| Crystal | Symmetry | System | Theory | Remark | Isotropic Eliashberg Tc [K] | observed |
|---|---|---|---|---|---|---|
| BaAu2Ge2 | I4/mmm | - | isotropic Eliashberg theory in r²SCAN | - | 2.1 | - |
| RaThHg2Pb2 | P-6m2, no. 187 | - | isotropic Eliashberg theory in PBEsol | - | 0.0 | - |
| Pd6PH2 | Pmma, no. 51 | spin-orbit: if heavy | isotropic Eliashberg theory in r²SCAN | - | 6.9 | - |
| As3Se2 | R-3m, no. 166 | - | isotropic Eliashberg theory in r²SCAN | relaxed again to a c axis 11% longer than its try's | 0.7 | - |
| YPd2Sn | Fm-3m | - | isotropic Eliashberg theory in r²SCAN | - | 6.3 | superconducting temperature 4.92 K (D0_3 (BiF3 type)) |
| Ba3Ga2Ge4 | P-62m, no. 189 | - | isotropic Eliashberg theory in r²SCAN | - | 0.9 | - |
| ScNb4B6P2 | P-6m2, no. 187 | spin-orbit: if heavy | isotropic Eliashberg theory in r²SCAN | - | 0.0 | - |
| Zr8N7 | P4/mmm | - | isotropic Eliashberg theory in r²SCAN | - | 5.9 | - |